Calculated properties

C4H12F4O2S2Sn2 (No. 2), under an applied pressure of 4.5 GPa / rVV10 / average volume per atom 9.6 A^3/atom